We ran RPBE on rescaled r2SCAN geometries on one Br atom captured by the Ti monovacancy in TiSi (titanium monosilicide) (space group Pnma) (remark: not checked against measurements; the lowest interstitial has a host atom off its site, which may take a high barrier to reach; in the undisturbed crystal it would dissolve less, bind to vacancies more strongly and perhaps move faster; the small cell strains the interstitial, raising its energy) and found that its log10 of the vacancy concentration per host atom required to trap 50% of the Br at 100 °C is -59.2, its log10 of the vacancy concentration per host atom required to trap 50% of the Br at 400 °C is -32.8 and its log10 of the vacancy concentration per host atom required to trap 50% of the Br at 800 °C is -20.6.